Calculated properties

formula  case  functional  remark  net Rh deposition per ALD cycle at 400 °C [atoms/nm²]
Rh(hfac)(CO)2/O2 thermal ALD process for Rh on Rh(111)  doses: 10 Pa for 2 s then 100 Pa for 10 s, with 5 s purges, hfac: hexafluoroacetylacetonate  a mean-field microkinetic model on r2SCAN+rVV10//rev-vdW-DF2 (worse than guessing on published processes)  this model missed its lab check; the model has no sink for the precursor's carbon, so any that stays limits growth; the slab's lower magnetic state isn't used; self-limited growth  5.1